First-principles data

| Crystal | Symmetry | Method | Result |
|---|---|---|---|
| PbHgTeO6 | P-31c | r2SCAN | abs(C_Q) for O 7.48 MHz; highest nuclear quadrupole resonance frequency of oxygen 2.10 MHz |
| BaMg2Ga6 | Immm | r2SCAN | abs(C_Q) for Mg 4.24 MHz; highest nuclear quadrupole resonance frequency of magnesium 1.26 MHz |
| PaHIBr | R3m | r²SCAN+rVV10 | abs(C_Q) for I 104 MHz; highest nuclear quadrupole resonance frequency of iodine 31.2 MHz; V_zz at the Br nucleus 1.02 ×10²¹ V/m²; EFG asymmetry (Br) 0.00; abs(C_Q) for Br 7.62 MHz; highest nuclear quadrupole resonance frequency of bromine 3.81 MHz |
| CaZnSi2O6 | C2/c | r2SCAN | abs(C_Q) for Zn 27.9 MHz; highest nuclear quadrupole resonance frequency of zinc 8.37 MHz; V_zz at the Si nucleus -2.60 ×10²¹ V/m²; EFG asymmetry (Si) 0.33 |
| MgTiF5 | C2/c | r²SCAN+U | abs(C_Q) for Ti 27.8 MHz; highest nuclear quadrupole resonance frequency of titanium 5.54 MHz |
| ordered Hf0.5Zr0.5RhCuIn | P-4m2 | r2SCAN | abs(C_Q) for Zr 1.33 MHz; highest nuclear quadrupole resonance frequency of zirconium 0.398 MHz; V_zz at the Rh nucleus 0.16 ×10²¹ V/m²; EFG asymmetry (Rh) 0.23; V_zz at the Cu nucleus 0.27 ×10²¹ V/m²; EFG asymmetry (Cu) 0.93 |
| LaCu4Ag8 | I4/mmm | r2SCAN | abs(C_Q) for Cu 15.5 MHz; highest nuclear quadrupole resonance frequency of copper 8.53 MHz |
| CsRbSiOSeS | C2/m | r²SCAN+rVV10 | abs(C_Q) for S 18.2 MHz; highest nuclear quadrupole resonance frequency of sulfur 9.14 MHz |
| LaMg2Au2Sn2 | R-3m | r2SCAN | abs(C_Q) for Mg 5.27 MHz; highest nuclear quadrupole resonance frequency of magnesium 1.58 MHz |
| La2Pd4BiAs3 | P-4m2 | r2SCAN | abs(C_Q) for Bi 544 MHz; highest nuclear quadrupole resonance frequency of bismuth 90.7 MHz |
| In2GaAlS6 | C2/c | r2SCAN | abs(C_Q) for Ga 10.9 MHz; highest nuclear quadrupole resonance frequency of gallium 5.50 MHz; V_zz at the Al nucleus -0.68 ×10²¹ V/m²; EFG asymmetry (Al) 0.33; abs(C_Q) for Al 2.42 MHz; highest nuclear quadrupole resonance frequency of aluminum 0.712 MHz |
| monoclinic Ba2BiTaO6 | - | r2SCAN | abs(C_Q) for Bi 7.43 MHz; highest nuclear quadrupole resonance frequency of bismuth 1.14 MHz; V_zz at the Ta nucleus 1.47 ×10²¹ V/m²; EFG asymmetry (Ta) 0.80; abs(C_Q) for Ta 113 MHz; highest nuclear quadrupole resonance frequency of tantalum 22.6 MHz |
| MgZn17In | R3m | r2SCAN | abs(C_Q) for In 116 MHz; highest nuclear quadrupole resonance frequency of indium 19.3 MHz |
| Rb2WBr4Cl2 | C2/m | r²SCAN+U+rVV10 | abs(C_Q) for Cl 22.0 MHz; highest nuclear quadrupole resonance frequency of chlorine 11.4 MHz |
| Nb2Zn3Al | R-3m | r2SCAN | abs(C_Q) for Zn 8.58 MHz; highest nuclear quadrupole resonance frequency of zinc 2.57 MHz; V_zz at the Al nucleus 1.27 ×10²¹ V/m²; EFG asymmetry (Al) 0.00; abs(C_Q) for Al 4.51 MHz; highest nuclear quadrupole resonance frequency of aluminum 1.35 MHz |
| HfNiCu | I4mm | r2SCAN | abs(C_Q) for Ni 10.5 MHz; highest nuclear quadrupole resonance frequency of nickel 5.26 MHz; V_zz at the Cu nucleus -1.50 ×10²¹ V/m²; EFG asymmetry (Cu) 0.00; abs(C_Q) for Cu 7.99 MHz; highest nuclear quadrupole resonance frequency of copper 4.00 MHz |